Simulation summary

formula & symmetry & case & theory & remark & result \\
\hline
AlIn5PSb5 & P1 & neutral point defect V_In (site 5 of 5), relative to the pure elements, supercell of 36 atoms & MS-B86bl & doubtful: it includes the strain energy of another functional's geometry & defect formation enthalpy ΔHf 1.9 eV \\
As2C2Nb3Ti & P3m1 & - & DFT-PBEsol & - & lowest zone-center optical phonon frequency (negative if imaginary) 121.1 cm^-1 \\